DFT results

1. amorphous indium gallium zinc oxide with an atomic ratio of In:Ga:Zn = 2:3:1, O atom (neighbours Ga at 1.82 Å (which has 4 O), Ga at 1.91 Å (5 O), In at 2.17 Å (6 O)), melt-quench model no. 6, without defects: r2SCAN ΔSCF (remark: not checked against measurements; a learned potential made the glass) ΔBE(O 1s) relative to the O mean in the defect-free film -0.43 eV
2. amorphous indium gallium zinc oxide with an atomic ratio of In:Ga:Zn = 1:2:1, O atom (neighbours Ga at 1.91 Å (which has 3 O), In at 2.09 Å (6 O), In at 2.10 Å (6 O); 3.18 Å from the defect) at an O vacancy (charge 0; the missing O was bonded to 1 In and 2 Ga; nearest metals Ga at 1.5 Å, Ga at 1.8 Å, In at 2.9 Å, In at 2.9 Å and Zn at 3.2 Å): HSE06 ΔSCF on r2SCAN geometries (remark: not checked against measurements; a learned potential made the glass) ΔBE(O 1s) relative to the O mean in the defect-free film -0.33 eV
3. clean GaAs(110) surface, O atom (bonded to O, and to As of the surface) of intact adsorbed O2, θ = 0.74 nm⁻²: PBEsol ΔSCF on r2SCAN+rVV10 geometries (remark: not checked against measurements; a bond of the surface opens; less sure, as electrons probably drifted into a level that the hole pulls down) O 1s binding energy shift relative to O bonded to 2 H in gas-phase H$_{2}$O -3.20 eV
4. amorphous In-Ga mixed oxide with a molar In-to-Ga ratio of 2:1, O atom (neighbours In at 2.02 Å (which has 5 O), In at 2.05 Å (5 O), In at 2.19 Å (6 O); 2.14 Å from the defect) at an O vacancy (charge +2; the missing O was bonded to 4 In; nearest metals In at 2.3 Å, In at 2.3 Å, In at 2.5 Å, In at 2.7 Å and Ga at 3.8 Å): HSE06 ΔSCF on r2SCAN geometries (remark: not checked against measurements; a learned potential made the glass; without the cell's charged background, about 0.2 eV higher per unit of positive charge) ΔBE(O 1s) relative to the O mean in the defect-free film -0.35 eV
5. HfO$_{2}$/SiO$_{2}$ gate stack on Si$_{0.5}$Ge$_{0.5}$(001) biaxially strained to Si, O atom (bonded to 2 Si at 1.65 to 1.66 Å with an angle of 139°; 2.6 Å from the defect's centre; 2.9 Å into the amorphous SiO2 from the Si0.5Ge0.5/SiO2 interface at the channel's upper face) at an O vacancy (charge 0; 2.3 Å into the amorphous SiO2 from the Si0.5Ge0.5/SiO2 interface at the channel's upper face) in a stack: r2SCAN ΔSCF on HSE06 geometries (remark: atoms' shifts narrowly missed their lab check; one small model of the interface; the alloy is an ordered stand-in) change in the same atom's O 1s binding energy on introducing the defect -0.39 eV
6. HfO$_{2}$ (monoclinic, (001) orientation) on SiO$_{2}$ (amorphous), O atom (bonded to 2 Si at 1.64 to 1.66 Å and 1 Hf at 2.64 Å; 3.7 Å from the defect's centre; 1.1 Å into the amorphous SiO2 from the interface) at an O vacancy with added 2 H (charge 0; 0.3 Å into the amorphous SiO2 from the interface) in a stack: r2SCAN ΔSCF on HSE06 geometries (remark: atoms' shifts narrowly missed their lab check; one small model of the interface; atoms move off their sites; includes this model's interface dipole) O 1s BE shift vs. the mean BE inside defect-free m-HfO$_{2}$ 2.06 eV
7. Si(001) with an overlayer of HfO$_{2}$, O atom (bonded to 2 Si at 1.66 to 1.67 Å with an angle of 142°; 1.7 Å from the defect's centre; 0.1 Å into the amorphous HfO2 from the interface) at a Si dangling bond (backed by two Si and one O) (charge 0; spin moment 1 μB; 0.5 Å into the Si from the interface) in a stack: HSE06 ΔSCF (remark: atoms' shifts narrowly missed their lab check; one small model of the interface; the mean of any spin-split line) ΔBE(O 1s) vs. the interior mean of defect-free amorphous HfO$_{2}$ 0.92 eV
8. amorphous In-Ga-Zn oxide (In:Ga:Zn = 5:1:3), O atom (of a hydroxyl; neighbours Zn at 2.02 Å (which has 5 O), In at 2.17 Å (5 O), In at 2.54 Å (6 O); H at 1.007 Å; 1.01 Å from the defect) at interstitial H (charge -1; as a hydroxyl; nearest metals Zn at 2.3 Å, In at 2.6 Å, Ga at 2.8 Å, In at 2.9 Å and Zn at 3.0 Å): LAK ΔSCF on r2SCAN geometries (remark: a learned potential made the glass; it may ionize in a larger cell; metals trap two of the electrons, and in HSE06 such forms are almost never as stable as charge +1; without the cell's charged background, about 0.2 eV higher per unit of positive charge) ΔBE(O 1s) relative to the O mean in the defect-free film 1.10 eV
9. hydroxylated hexagonal La$_{2}$O$_{3}$(0001) (10.0 OH/nm²), surface O atom (bonded to 5 La; 3.3 Å below the adsorbate-free surface's top heavy atom) beside reacted Cl2 (split into 2 × Cl (on La)), θ = 0.83 nm⁻²: HSE06 ΔSCF on r2SCAN+rVV10 geometries (remark: its lab check passed, but had no case like this; one of several forms of this termination; the surface is metastable, as it has a lower form; the substrate's O line converged slowly; other products may be lower; a little less sure, as it converged slowly) ΔE$_{B}$(O 1s) relative to the substrate line -0.33 eV
10. rock salt MgO, Sc-vacancy pair (Sc$_{\mathrm{Mg}}$–V$_{\mathrm{Mg}}$), charge -1, atom: O with 5 Mg at 1.98 to 2.05 Å, 2.2 Å from the defect: HSE06 ΔSCF on r2SCAN geometries (remark: such values missed their lab check) ΔE$_{B}$(O 1s) relative to the perfect crystal -1.13 eV
11. amorphous Ga-Zn mixed oxide with a molar Ga-to-Zn ratio of 1:2, O atom (neighbours Ga at 1.87 Å (which has 4 O), Zn at 2.00 Å (4 O), Zn at 2.05 Å (4 O), Zn at 2.13 Å (4 O)), melt-quench model no. 7, without defects: HSE06 ΔSCF on r2SCAN geometries (remark: not checked against measurements; a learned potential made the glass) ΔBE(O 1s) relative to the O mean in the defect-free film -0.12 eV
12. bilayer of a-Al$_{2}$O$_{3}$ on top of a-SiO$_{2}$, O atom (bonded to 3 Al at 1.74 to 1.84 Å; 2.1 Å from the defect's centre; 1.8 Å into the amorphous Al2O3 from the interface) at an O vacancy (charge 0; 0.5 Å into the amorphous Al2O3 from the interface) in a stack: r2SCAN ΔSCF on HSE06 geometries (remark: atoms' shifts narrowly missed their lab check; one small model of the interface) change in the same atom's O 1s binding energy on introducing the defect -0.35 eV
13. (0001) face of wurtzite-structure ZnO after hydroxylation, carrying 5.6 OH bridges per nm², O atom (bonded to C, and to Zn of the surface; accepting an H bond from O; one of 2 alike) of intact adsorbed CO2, θ = 0.92 nm⁻²: PBEsol ΔSCF on r2SCAN+rVV10 geometries (remark: not checked against measurements; the slab has an unscreened polarization field; a bond of the surface opens) O 1s XPS chemical shift referenced to the O atom bonded to C in the free CO$_{2}$ molecule -6.94 eV
14. Hf$_{0.5}$Zr$_{0.5}$O$_{2}$ (orthorhombic, (100) orientation) on SiO$_{2}$ (amorphous), O atom (bonded to 2 Si at 1.61 to 1.66 Å with an angle of 122°; 4.2 Å from the defect's centre; 1.6 Å into the amorphous SiO2 from the interface) at an O vacancy (charge +2; 0.4 Å into the orthorhombic Hf0.5Zr0.5O2 from the interface) in a stack: HSE06 ΔSCF (remark: atoms' shifts narrowly missed their lab check; one small model of the interface; the alloy is an ordered stand-in) change in the same atom's O 1s binding energy on introducing the defect 2.67 eV
15. (101) surface of α-cristobalite SiO$_{2}$ with a single-silanol density of 4.9 nm⁻², O atom (in C10H24N3O3W; bonded to 2 O) of the adsorbed product of the step O-W(NtBu)2(NMe2)* + O3 → O-W(NtBu)2(NMeCH2-OOOH)* (earlier: W(NtBu)2(NMe2)2 binds at O-H and loses NMe2 as HNMe2), θ = 0.61 nm⁻²: HSE06 ΔSCF on r2SCAN+rVV10 geometries (remark: not checked against measurements; the product may have lower forms; less sure, as electrons probably drifted into a level that the hole pulls down) ΔE$_{B}$(O 1s) vs. gaseous O$_{3}$ (O bonded to 2 O) -6.49 eV
16. hafnium zirconium oxide (HfZrO$_{4}$) (Pc, no. 7), Al-Y pair (Al$_{\mathrm{Zr}}$–Y$_{\mathrm{Zr}}$), polar orthorhombic phase, Hf and Zr in alternate (001) planes, charge 0, atom: O with 1 O at 1.50 Å, 1 Al at 1.88 Å and 1 Hf at 2.31 Å, 1.9 Å from the defect: PBEsol ΔSCF on r2SCAN geometries (remark: such values missed their lab check; less sure, as charge may have moved towards the hole) O 1s core-level shift relative to the same site in the perfect crystal 2.60 eV, O 1s core-level binding energy shift relative to the average over O sites in the perfect crystal 2.38 eV
17. monoclinic HfO2 (P21/c), La on Hf's site next to Nb on Hf's site, charge 0, atom: O with 1 Nb at 1.87 Å, 1 Hf at 2.17 Å and 1 La at 2.32 Å, 1.9 Å from the defect: PBEsol ΔSCF on r2SCAN geometries (remark: such values missed their lab check) O 1s core-level shift relative to the same site in the perfect crystal 0.14 eV, O 1s core-level binding energy shift relative to the average over O sites in the perfect crystal -0.10 eV
18. amorphous indium gallium zinc oxide with an atomic ratio of In:Ga:Zn = 1:3:6, O atom (neighbours Ga at 1.82 Å (which has 4 O), Zn at 1.91 Å (4 O), In at 2.17 Å (5 O); 2.77 Å from the defect) at interstitial H (charge -1; as H on metal; nearest metals In at 1.8 Å, Zn at 1.9 Å, Zn at 2.5 Å, Zn at 3.0 Å and Zn at 3.0 Å): HSE06 ΔSCF on r2SCAN geometries (remark: not checked against measurements; a learned potential made the glass; usually not the lowest form at this charge; without the cell's charged background, about 0.2 eV higher per unit of positive charge) ΔBE(O 1s) relative to the O mean in the defect-free film -0.40 eV
19. amorphous In-Zn mixed oxide with a molar In-to-Zn ratio of 1:3, O atom (of a hydroxyl; neighbours Zn at 2.00 Å (which has 4 O), Zn at 2.08 Å (4 O), Zn at 2.10 Å (4 O); H at 0.972 Å; 0.97 Å from the defect) at interstitial H (charge -1; as a hydroxyl; nearest metals In at 2.5 Å, Zn at 2.5 Å, Zn at 2.6 Å, Zn at 2.6 Å and Zn at 2.7 Å): LAK ΔSCF on r2SCAN geometries (remark: a learned potential made the glass; it may ionize in a larger cell; metals trap two of the electrons, and in HSE06 such forms are almost never as stable as charge +1; includes a lasting rearrangement of the glass; without the cell's charged background, about 0.2 eV higher per unit of positive charge) ΔBE(O 1s) relative to the O mean in the defect-free film 1.73 eV
20. clean Y$_{2}$O$_{3}$(111) (bixbyite, space group Ia-3), O atom (in CHO2; bonded to C, and to Y of the surface) of reacted HCOOH (split into CHO2 (on Y) and H (on O)), θ = 0.52 nm⁻²: HSE06 ΔSCF on r2SCAN+rVV10 geometries (remark: not checked against measurements; other products may be lower; less sure, as electrons probably drifted into a level that the hole pulls down) O 1s XPS chemical shift referenced to the O atom bonded to C in the free HCOOH molecule -1.77 eV
21. SiO2 on 3C-SiC(001), O atom (bonded to 2 Si at 1.60 to 1.63 Å with an angle of 120°; at the interface) in a stack: PBEsol ΔSCF on HSE06 geometries (remark: atoms' shifts narrowly missed their lab check; one small model of the interface) ΔE$_{B}$(O 1s) referenced to the average line position inside the a-SiO$_{2}$ layer -0.83 eV, initial-state O 1s core-level shift with respect to the average line position inside the a-SiO$_{2}$ -0.02 eV, O 1s final-state shift vs. the mean BE inside the a-SiO$_{2}$ layer -0.81 eV
22. bare monoclinic ZrO2(-111), O atom (in C9H21O3Ti; bonded to C and Ti) of reacted Ti(OiPr)4 (split into C9H21O3Ti (on O and Zr) and C3H7O (on Zr)), coverage 0.56 per nm²: PBEsol ΔSCF on r2SCAN+rVV10 geometries (remark: not checked against measurements; other products may be lower) O 1s XPS binding-energy shift w.r.t. O bonded to C and Ti in gas-phase Ti[OCH(CH3)2]4 0.20 eV
23. amorphous In-Ga-Zn oxide (In:Ga:Zn = 2:1:3), O atom (neighbours Zn at 1.99 Å (which has 4 O), Zn at 2.00 Å (4 O), In at 2.33 Å (6 O), In at 2.42 Å (6 O), In at 2.58 Å (6 O); 2.69 Å from the defect) at an O vacancy holding one H (charge -1; as H on metal; the missing O was bonded to 1 In and 3 Zn; nearest metals Zn at 2.0 Å, Zn at 2.2 Å, In at 2.2 Å, Zn at 2.4 Å and Zn at 3.2 Å): r2SCAN ΔSCF (remark: not checked against measurements; a learned potential made the glass; it may ionize in a larger cell; metals trap two of the electrons, and in HSE06 such forms are almost never as stable as charge +1; without the cell's charged background, about 0.2 eV higher per unit of positive charge) ΔBE(O 1s) relative to the O mean in the defect-free film -0.35 eV
24. bilayer of a-Al$_{2}$O$_{3}$ on top of a-InGaZn$_{4}$O$_{7}$, O atom (bonded to 1 H at 0.97 Å, 1 Ga at 1.88 Å, 1 Zn at 1.96 Å and 1 In at 2.30 Å; bonded to the added H; 4.2 Å into the amorphous InGaZn4O7 from the interface) at C on O's site with added H (charge +7; 2.8 Å into the amorphous InGaZn4O7 from the interface) in a stack: r2SCAN ΔSCF on HSE06 geometries (remark: atoms' shifts narrowly missed their lab check; one small model of the interface; includes a wider rearrangement of the stack; an unsure alignment; atoms move off their sites) change in the same atom's O 1s binding energy on introducing the defect 3.19 eV
25. adsorbate-free Pd(111), O atom (in OH; bonded to H, and to Pd of the surface; accepting an H bond from O) of reacted H2O2 (split into 2 × OH (on Pd)), θ = 0.95 nm⁻²: PBEsol ΔSCF on r2SCAN+rVV10 geometries (remark: not checked against measurements; other products may be lower) O 1s core-level shift relative to O bonded to H and O in gas-phase H$_{2}$O$_{2}$ (adsorbate-free surface's work function added) -5.96 eV
26. amorphous indium gallium zinc oxide with an atomic ratio of In:Ga:Zn = 5:1:6, O atom (neighbours Ga at 1.86 Å (which has 4 O), Zn at 2.01 Å (4 O), Zn at 2.04 Å (4 O), In at 2.23 Å (4 O); 3.32 Å from the defect) at an O vacancy with one H 3.3 Å away (charge -1; as H on metal; the missing O was bonded to 2 In and 2 Zn; the metals nearest to the vacant site are In at 1.6 Å, Zn at 1.8 Å, Zn at 2.0 Å, Zn at 2.3 Å and Zn at 3.6 Å): r2SCAN ΔSCF (remark: not checked against measurements; a learned potential made the glass; it may ionize in a larger cell; metals trap two of the electrons, and in HSE06 such forms are almost never as stable as charge +1; without the cell's charged background, about 0.2 eV higher per unit of positive charge) ΔBE(O 1s) relative to the O mean in the defect-free film 0.29 eV
27. amorphous indium gallium zinc oxide with an atomic ratio of In:Ga:Zn = 1:4:1, O atom (neighbours Ga at 1.85 Å (which has 3 O), Ga at 1.89 Å (4 O), Ga at 1.90 Å (5 O); 2.15 Å from the defect) at an O vacancy holding one H (charge +1; as H on metal; the missing O was bonded to 3 Ga; nearest metals Ga at 1.7 Å, Ga at 1.9 Å, Ga at 2.4 Å, Ga at 3.6 Å and Ga at 3.8 Å): HSE06 ΔSCF on r2SCAN geometries (remark: not checked against measurements; a learned potential made the glass; without the cell's charged background, about 0.2 eV higher per unit of positive charge) ΔBE(O 1s) relative to the O mean in the defect-free film 0.53 eV
28. zircon (ZrSiO$_{4}$), vacancy-H pair (V$_{\mathrm{Si}}$–H$_{\mathrm{i}}$), charge -3, atom: O with 2 Zr at 1.92 to 2.04 Å, 1.7 Å from the defect: r2SCAN ΔSCF (remark: such values missed their lab check) ΔE$_{B}$(O 1s) relative to the perfect crystal -2.96 eV, O 1s initial-state CLS vs. defect-free bulk -2.32 eV, final-state term of the O 1s CLS (referenced to the defect-free bulk) -0.64 eV
29. a-InGaZnO$_{4}$ obtained at a quenching rate of 3 K ps⁻¹, O atom (of a hydroxyl; neighbours Ga at 1.94 Å (which has 5 O), In at 2.29 Å (6 O), In at 2.62 Å (6 O); H at 0.972 Å; 0.97 Å from the defect) at interstitial H (charge +1; as a hydroxyl; nearest metals Ga at 2.5 Å, In at 2.7 Å, Ga at 2.9 Å, In at 3.1 Å and Zn at 3.1 Å): HSE06 ΔSCF on r2SCAN geometries (remark: a learned potential made the glass; without the cell's charged background, about 0.2 eV higher per unit of positive charge) ΔBE(O 1s) relative to the O mean in the defect-free film 1.40 eV
30. nitrided SiO$_{2}$/Si(110), added O atom (bonded to 2 Si at 1.61 to 1.64 Å with an angle of 140°; 0.1 Å into the amorphous SiO2 from the interface) at an N dangling bond (backed by two Si) with O in place of the N (charge 0; 0.1 Å into the amorphous SiO2 from the interface) in a stack: HSE06 ΔSCF (remark: atoms' shifts narrowly missed their lab check; one small model of the interface) ΔBE(O 1s) vs. the interior mean of defect-free amorphous SiO$_{2}$ -1.04 eV
31. bilayer of a-Al$_{2}$O$_{3}$ on top of a-In$_{3}$GaZn$_{2}$O$_{8}$, O atom (bonded to 1 H at 1.00 Å and 3 In at 2.23 to 2.33 Å; bonded to the added H; 5.8 Å into the amorphous In3GaZn2O8 from the interface) at an O vacancy with added 2 H (charge +4; 6.8 Å into the amorphous In3GaZn2O8 from the interface) in a stack: PBEsol ΔSCF on HSE06 geometries (remark: atoms' shifts narrowly missed their lab check; one small model of the interface; includes a wider rearrangement of the stack; an unsure alignment; the passivant doesn't stay bonded at the defect; the defect has rebonded away from its first site) change in the same atom's O 1s binding energy on introducing the defect 1.50 eV, contribution of initial-state effects to the oxygen 1s XPS shift compared with the same atom without the defect 1.04 eV, final-state contribution to the O 1s core-level shift relative to the same atom without the defect 0.46 eV
32. amorphous In-Ga oxide (In:Ga = 1:2), O atom (of a hydroxyl; neighbours Ga at 1.88 Å (which has 4 O), In at 2.21 Å (5 O); H at 0.975 Å; 0.97 Å from the defect) at interstitial H (charge -1; as a hydroxyl; nearest metals Ga at 2.4 Å, Ga at 2.5 Å, Ga at 2.8 Å, In at 2.9 Å and In at 3.2 Å): LAK ΔSCF on r2SCAN geometries (remark: a learned potential made the glass; metals trap two of the electrons, and in HSE06 such forms are almost never as stable as charge +1; includes a lasting rearrangement of the glass; without the cell's charged background, about 0.2 eV higher per unit of positive charge) ΔBE(O 1s) relative to the O mean in the defect-free film 1.33 eV